When CdI2-type SiS₂ (uniaxial strain ε = +2.25% along [11-20]) is calculated with rev-vdW-DF2, the E_strained − E_unstrained is 5.034 meV per atom and the uniaxial stress (tension positive) is 3.812 GPa. We ran HSE06 hybrid DFT on orthorhombic Fe-Au compound FeAu₃ in Pmmn and found that its volume is 16.8 A^3/atom. We ran DFT-LDA on Ga2Si4O11 in P-1 (remark: doubtful: it includes the strain energy of another functional's geometry) and found that its enthalpy of formation is -2.81 eV atom⁻¹. We ran AM05 on LuPd2Ag in P4/mmm and found that its theoretical band-gap energy is 0.00 eV.